Relaxed structures from a DFT study of these cases:
- an N vacancy with added O near the interface of SiO2 on the polar faces of Al0.25Ga0.75N
- an N vacancy near the interface of SiO2 on the polar faces of Al0.25Ga0.75N

They can include metastable forms and reference structures, such as a clean host or a free molecule. Learned potentials proposed many of the starting structures, and made any amorphous part.

A periodic cell (Al20Ga59H6N74O74Si33, net moment 1 μB), relaxed in HSE06:
266
Lattice="11.4786 0 0 -0.4415 11.4701 0 0.8757 -0.6175 24.9292" pbc="T T T"
N 2.278 8.835 0.44
N 8.469 7.18 0.493
N 4.594 11.055 0.584
N 9.373 4.155 0.677
N 6.215 4.889 0.737
N 3.271 5.713 0.707
N 0.135 6.442 0.692
N 5.4 7.925 0.68
N 1.006 3.389 0.84
N 10.729 9.557 0.835
N 7.751 10.313 0.84
N 1.849 0.407 0.867
N 10.342 1.135 0.928
N 7.193 1.899 0.864
N 4.104 2.691 0.953
Ga 8.001 5.405 1.241
Ga 1.895 7.026 1.25
Ga 10.268 7.707 1.222
Ga 4.068 9.29 1.204
Ga 6.763 0.08 1.34
Ga 3.714 0.842 1.301
Ga 11.126 4.695 1.322
Ga 7.19 8.506 1.3
Al 1.025 10.057 1.269
Al 0.563 1.652 1.449
Ga 8.978 2.392 1.394
Ga 2.758 3.972 1.413
Al 4.992 6.167 1.365
Al 9.458 10.851 1.415
Ga 5.879 3.167 1.491
N 7.997 5.442 3.228
N 1.939 7.004 3.239
N 10.24 7.712 3.198
N 7.122 8.477 3.244
N 4.072 9.218 3.207
N 1.068 9.975 3.187
N 6.736 0.085 3.29
N 3.692 0.849 3.275
N 0.593 1.642 3.311
N 8.933 2.403 3.336
N 2.773 3.994 3.346
N 11.134 4.685 3.268
N 4.971 6.21 3.266
N 9.407 10.788 3.289
N 5.872 3.201 3.402
Al 5.386 7.979 3.848
Ga 10.745 9.493 3.834
Ga 1.914 0.321 3.855
Ga 10.285 1.121 3.897
Ga 4.085 2.651 3.929
Ga 0.997 3.437 3.928
Ga 9.356 4.206 3.904
Al 6.283 4.968 3.909
Al 3.227 5.741 3.896
Ga 0.132 6.474 3.853
Ga 8.476 7.213 3.871
Al 2.348 8.748 3.861
Ga 7.621 10.268 3.889
Ga 4.536 11.012 3.898
Ga 7.17 1.87 3.953
N 1.893 0.33 5.803
N 10.269 1.109 5.83
N 9.401 4.21 5.849
N 6.28 4.96 5.805
N 3.193 5.741 5.8
N 0.147 6.442 5.826
N 8.476 7.233 5.82
N 5.371 8.012 5.76
N 2.361 8.725 5.788
N 10.726 9.501 5.782
N 7.573 10.299 5.844
N 7.142 1.833 5.89
N 4.069 2.641 5.867
N 0.959 3.443 5.858
N 4.552 10.996 5.867
Ga 3.655 0.837 6.448
Ga 0.566 1.622 6.427
Ga 8.935 2.396 6.426
Al 11.142 4.689 6.431
Al 1.887 6.967 6.4
Ga 10.256 7.726 6.417
Al 4.097 9.238 6.419
Ga 1.009 10.016 6.414
Ga 9.38 10.778 6.397
Al 6.72 0.078 6.452
Ga 5.843 3.178 6.485
Ga 2.744 3.945 6.454
Ga 8.034 5.452 6.494
Ga 4.968 6.234 6.487
Ga 7.132 8.495 6.464
N 8.923 2.384 8.343
N 11.136 4.66 8.315
N 1.89 6.944 8.305
N 4.128 9.213 8.341
N 9.369 10.767 8.328
N 6.701 0.094 8.356
N 3.626 0.864 8.409
N 0.587 1.581 8.362
N 5.804 3.211 8.444
N 2.776 3.895 8.396
N 7.983 5.425 8.443
N 10.218 7.741 8.357
N 7.087 8.465 8.427
N 1.003 10.068 8.38
N 5.014 6.23 8.48
Ga 10.252 1.096 8.922
Ga 0.073 6.455 8.91
Ga 2.331 8.742 8.88
Ga 4.501 11.023 8.938
Al 1.889 0.366 8.965
Ga 7.159 1.901 8.988
Al 4.066 2.639 8.989
Ga 0.985 3.383 9.01
Ga 9.368 4.159 8.998
Ga 3.234 5.668 9.03
Ga 10.681 9.514 8.982
Ga 7.602 10.265 8.957
Al 6.274 4.938 9.13
Ga 8.461 7.215 9.073
Al 5.383 7.988 9.125
N 10.219 1.112 10.822
N 4.04 2.652 10.831
N 11.589 6.49 10.827
N 2.3 8.711 10.837
N 1.846 0.36 10.857
N 7.203 1.89 10.927
N 9.387 4.102 10.913
N 7.623 10.277 10.871
O 4.511 10.908 10.929
N 0.944 3.302 10.953
N 3.159 5.724 11.02
N 8.483 7.219 11.01
N 10.687 9.543 10.969
N 6.281 4.928 11.09
N 5.312 8.06 11.095
Al 1.824 6.958 11.18
Ga 1.005 10.046 11.276
Ga 6.778 0.116 11.488
Al 0.469 1.528 11.477
Al 8.969 2.365 11.515
Ga 11.158 4.672 11.499
Ga 9.357 10.833 11.494
Ga 5.787 3.083 11.583
Ga 7.177 8.52 11.647
Ga 2.703 3.874 11.652
Ga 8.128 5.399 11.68
Ga 10.265 7.719 11.7
Al 3.926 9.269 11.681
Ga 3.558 1.011 11.781
Ga 4.941 6.212 11.799
O 11.654 0.94 13.09
O 5.364 2.184 13.137
O 6.78 -0.249 13.223
O 9.263 2.15 13.21
H 2.742 3.78 13.181
O 11.407 5.186 13.216
H 10.508 7.874 13.209
O 3.021 9.402 13.201
O 8.74 5.308 13.383
O 7.559 8.871 13.406
O 4.987 6.177 13.627
O 9.009 11.069 13.624
Si 10.263 1.098 13.897
Si 7.464 10.362 13.979
Si 10.133 5.267 14.19
Si 5.384 2.384 14.731
Si 3.166 9.253 14.828
O 6.478 3.573 14.951
Si 4.292 6.329 15.076
O 3.522 7.735 15.15
O 4.359 10.264 15.13
O 3.867 2.705 15.205
O 10.274 4.011 15.195
O 3.119 5.207 15.237
O 10.177 6.563 15.198
O 10.666 1.467 15.415
O 6.993 10.48 15.52
O 5.867 1.133 15.627
O 1.272 3.199 15.651
Si 2.796 3.736 15.831
O 1.869 9.553 15.776
Si 5.505 11.029 15.94
Si 11.176 2.935 15.96
O 7.924 5.556 16.044
Si 7.29 4.057 16.249
O 5.29 6.355 16.386
Si 9.083 6.678 16.367
O 8.712 8.262 16.578
O 10.939 9.713 16.712
O 8.328 2.949 16.795
Si 1.008 9.428 17.153
O 3.059 3.822 17.404
O 6.183 4.166 17.432
Si 9.504 9.408 17.421
O 10.803 3.018 17.546
O 5.177 10.686 17.469
O 8.594 10.723 17.733
Si 5.766 5.682 17.802
O 9.639 6.233 17.821
O 1.11 7.985 17.938
Si 9.275 2.936 18.118
O 1.516 10.574 18.208
O 7.077 6.263 18.613
Si 3.213 4.644 18.762
O 4.504 5.63 18.796
O 9.922 8.91 18.908
Si 5.519 -0.368 19.018
O 9.104 1.579 18.956
O 1.927 5.601 18.956
Si 8.606 5.773 18.984
Si 8.573 0.068 19.082
O 8.812 4.163 19.085
O 4.565 0.938 19.169
Si 1.472 7.114 19.281
O 7.009 0.088 19.391
Si 1.763 -0.344 19.729
O 3.427 3.468 19.834
O 4.571 9.782 19.84
O 2.146 1.212 19.933
O 2.711 7.871 19.987
Si 3.619 1.892 20.093
Si 10.053 9.838 20.234
O 11.28 10.871 20.169
O 11.709 6.903 20.329
O 9.054 6.475 20.36
O 8.763 10.78 20.369
Si 3.356 9.156 20.719
O 2.238 10.318 20.784
Si 10.32 7.134 21.116
O 10.189 8.725 21.376
O 4.321 1.923 21.543
O 5.768 -0.236 22.111
O 3.659 8.693 22.256
Si 5.226 1.174 22.62
O 10.179 6.484 22.634
O 5.351 4.211 23.214
O 1.573 7.305 23.23
O 6.156 8.635 23.163
O 11.482 4.253 23.289
O 2.749 4.708 23.333
O 6.417 1.95 23.401
O 10.175 1.916 23.379
O 8.772 4.112 23.374
O 7.409 6.262 23.392
O 1.528 0.875 23.508
O 4.676 6.616 23.536
Si 2.698 8.385 23.543
Ga 6 10.369 23.528
O 8.183 -0.561 23.581
O 8.731 8.334 23.55
O 10.316 10.354 23.65
Ga 7.01 3.728 23.718
Ga 1.181 5.569 23.664
Si 8.965 6.753 23.68
O 1.987 9.86 23.673
O 4.106 0.653 23.753
Si 10.194 3.46 23.789
Si 4.197 5.083 23.833
Si 6.151 7.232 23.831
Ga 11.259 0.598 23.876
Si 2.695 -0.06 24.038
Si 8.842 9.855 24.002
H 1.909 2.75 24.746
H 11.552 9.038 24.745
H 8.027 1.253 24.77
H 5.081 2.114 24.871

A periodic cell (Al20Ga59H6N74O74Si33, charge -1), relaxed in HSE06:
266
Lattice="11.4786 0 0 -0.4415 11.4701 0 0.8757 -0.6175 24.9292" pbc="T T T"
N 2.27 8.836 0.428
N 8.462 7.183 0.488
N 4.587 11.053 0.573
N 9.364 4.156 0.662
N 6.208 4.888 0.724
N 3.265 5.712 0.692
N 0.127 6.442 0.677
N 5.394 7.923 0.669
N 0.998 3.388 0.827
N 10.721 9.557 0.822
N 7.742 10.314 0.826
N 1.839 0.405 0.853
N 10.334 1.136 0.915
N 7.183 1.899 0.851
N 4.095 2.69 0.939
Ga 7.993 5.404 1.238
Ga 1.888 7.024 1.243
Ga 10.262 7.707 1.218
Ga 4.061 9.289 1.2
Ga 6.754 0.08 1.337
Ga 3.705 0.842 1.294
Ga 11.118 4.694 1.314
Ga 7.181 8.507 1.298
Al 1.016 10.056 1.264
Al 0.555 1.652 1.443
Ga 8.968 2.392 1.387
Ga 2.75 3.971 1.404
Al 4.984 6.165 1.358
Al 9.449 10.851 1.407
Ga 5.87 3.166 1.484
N 7.985 5.439 3.217
N 1.93 7 3.223
N 10.229 7.709 3.186
N 7.111 8.476 3.236
N 4.063 9.215 3.193
N 1.058 9.972 3.175
N 6.725 0.083 3.279
N 3.682 0.846 3.259
N 0.583 1.641 3.299
N 8.921 2.402 3.322
N 2.764 3.992 3.331
N 11.123 4.684 3.253
N 4.961 6.207 3.255
N 9.395 10.787 3.275
N 5.861 3.199 3.389
Al 5.375 7.975 3.847
Ga 10.732 9.492 3.829
Ga 1.906 0.32 3.853
Ga 10.273 1.119 3.891
Ga 4.074 2.648 3.928
Ga 0.988 3.437 3.923
Ga 9.346 4.204 3.902
Al 6.271 4.963 3.909
Al 3.217 5.737 3.893
Ga 0.122 6.471 3.851
Ga 8.465 7.21 3.869
Al 2.338 8.744 3.854
Ga 7.61 10.267 3.888
Ga 4.524 11.011 3.898
Ga 7.157 1.869 3.953
N 1.882 0.328 5.789
N 10.252 1.107 5.813
N 0.947 3.445 5.844
N 9.388 4.207 5.839
N 6.266 4.952 5.798
N 3.18 5.734 5.79
N 0.136 6.439 5.815
N 8.462 7.227 5.81
N 5.358 8.006 5.75
N 2.351 8.716 5.769
N 10.709 9.497 5.767
N 7.559 10.295 5.834
N 7.126 1.829 5.881
N 4.055 2.635 5.856
N 4.537 10.991 5.854
Ga 0.55 1.621 6.417
Ga 8.92 2.392 6.427
Al 11.129 4.686 6.432
Al 1.878 6.962 6.4
Ga 10.243 7.721 6.415
Al 4.084 9.233 6.419
Ga 0.997 10.01 6.404
Ga 9.367 10.776 6.396
Al 6.702 0.073 6.454
Ga 3.642 0.834 6.465
Ga 5.822 3.171 6.498
Ga 2.733 3.937 6.465
Ga 8.02 5.445 6.496
Ga 4.953 6.227 6.491
Ga 7.118 8.49 6.464
N 6.683 0.086 8.345
N 0.563 1.588 8.331
N 8.907 2.382 8.336
N 11.117 4.659 8.31
N 1.878 6.937 8.297
N 10.203 7.733 8.348
N 4.114 9.201 8.326
N 0.986 10.052 8.347
N 9.353 10.765 8.319
N 3.61 0.857 8.408
N 5.785 3.202 8.445
N 2.761 3.887 8.396
N 7.968 5.419 8.438
N 7.075 8.458 8.418
N 4.999 6.219 8.472
Ga 10.241 1.096 8.924
Ga 0.064 6.452 8.912
Ga 2.317 8.739 8.878
Al 1.86 0.364 8.969
Ga 7.141 1.891 8.988
Ga 0.97 3.376 9.009
Ga 9.352 4.154 9.005
Ga 3.219 5.658 9.045
Ga 10.668 9.51 8.973
Ga 7.583 10.264 8.957
Ga 4.479 11.014 8.97
Al 4.042 2.623 9.053
Al 6.258 4.929 9.137
Ga 8.447 7.208 9.075
Al 5.368 7.978 9.122
N 1.71 0.343 10.783
N 10.174 1.119 10.82
N 11.581 6.489 10.826
N 2.281 8.724 10.832
N 7.18 1.877 10.918
N 4.028 2.695 10.872
N 0.919 3.304 10.943
N 9.369 4.1 10.92
N 7.617 10.267 10.867
O 4.601 10.792 10.882
N 3.143 5.74 11.028
N 8.473 7.211 11.009
N 10.654 9.515 10.951
N 6.286 4.936 11.089
N 5.314 8.022 11.081
Al 1.813 6.974 11.196
Ga 0.973 10.07 11.222
Ga 6.741 0.095 11.468
Al 0.452 1.512 11.452
Al 8.933 2.36 11.522
Ga 11.151 4.666 11.496
Ga 9.348 10.83 11.466
Ga 5.762 3.084 11.557
Ga 2.696 3.862 11.644
Ga 7.164 8.514 11.637
Ga 8.118 5.399 11.689
Ga 10.252 7.717 11.691
Al 3.937 9.248 11.661
Ga 4.934 6.202 11.801
Ga 3.503 1.081 12.345
O 11.625 0.966 13.082
O 6.777 -0.22 13.22
O 9.228 2.161 13.223
O 5.464 2.277 13.181
H 2.653 3.827 13.183
O 11.401 5.187 13.215
H 10.491 7.864 13.203
O 3.118 9.218 13.226
O 8.735 5.327 13.401
O 7.537 8.882 13.399
O 4.985 6.199 13.643
O 8.997 11.076 13.642
Si 10.242 1.111 13.892
Si 7.451 10.377 13.967
Si 10.135 5.277 14.192
Si 5.435 2.44 14.764
Si 3.221 9.229 14.848
O 6.51 3.63 15.028
Si 4.348 6.337 15.114
O 4.301 10.373 15.129
O 3.907 2.758 15.215
O 10.289 4.029 15.214
O 10.2 6.571 15.21
O 3.126 5.26 15.268
O 3.686 7.783 15.329
O 10.672 1.483 15.411
O 6.969 10.479 15.512
O 1.296 3.22 15.65
O 5.903 1.181 15.662
Si 2.816 3.772 15.828
O 1.877 9.498 15.756
Si 5.498 11.066 15.929
Si 11.2 2.942 15.951
O 7.979 5.548 16.116
Si 7.342 4.054 16.319
O 5.369 6.268 16.408
Si 9.127 6.684 16.393
O 8.73 8.264 16.593
O 10.96 9.71 16.718
O 8.38 2.929 16.826
Si 1.031 9.411 17.138
O 3.085 3.839 17.406
Si 9.524 9.414 17.425
O 6.268 4.136 17.54
O 5.191 10.694 17.463
O 10.856 3.011 17.551
O 8.622 10.734 17.736
Si 5.82 5.656 17.851
O 9.694 6.264 17.854
O 1.121 7.978 17.947
Si 9.337 2.931 18.138
O 1.547 10.563 18.188
O 7.122 6.264 18.66
Si 3.242 4.651 18.766
O 4.539 5.628 18.824
O 9.935 8.911 18.914
Si 5.545 -0.361 19.009
O 9.156 1.58 18.988
O 1.956 5.605 18.969
Si 8.658 5.779 19.005
Si 8.602 0.075 19.088
O 8.885 4.171 19.098
O 4.592 0.945 19.168
Si 1.498 7.118 19.287
O 7.036 0.099 19.384
Si 1.786 -0.345 19.703
O 3.444 3.469 19.834
O 4.598 9.791 19.84
O 2.162 1.213 19.901
O 2.74 7.881 19.982
Si 3.634 1.893 20.082
O 11.301 10.875 20.145
Si 10.078 9.84 20.233
O 11.746 6.904 20.35
O 9.095 6.476 20.388
O 8.783 10.776 20.376
Si 3.38 9.168 20.715
O 2.258 10.328 20.769
Si 10.359 7.142 21.136
O 10.233 8.736 21.381
O 4.316 1.916 21.54
O 5.768 -0.24 22.105
O 3.666 8.704 22.255
Si 5.223 1.168 22.615
O 10.206 6.497 22.656
O 5.349 4.211 23.2
O 1.58 7.303 23.212
O 6.161 8.633 23.15
O 11.48 4.249 23.274
O 2.747 4.711 23.316
O 6.412 1.948 23.392
O 10.173 1.917 23.362
O 8.767 4.107 23.353
O 7.415 6.266 23.383
O 1.523 0.874 23.49
O 4.678 6.615 23.521
O 8.733 8.34 23.531
Si 2.696 8.388 23.535
Ga 5.995 10.365 23.526
O 8.177 -0.56 23.565
O 10.31 10.359 23.637
O 4.101 0.645 23.742
Ga 7.006 3.727 23.712
Ga 1.176 5.569 23.655
Si 8.968 6.762 23.679
O 1.976 9.86 23.654
Si 10.189 3.46 23.776
Si 4.195 5.083 23.821
Si 6.152 7.231 23.823
Ga 11.256 0.601 23.869
Si 2.686 -0.062 24.027
Si 8.836 9.859 23.992
H 1.9 2.748 24.733
H 11.544 9.037 24.733
H 8.016 1.251 24.757
H 5.073 2.114 24.858
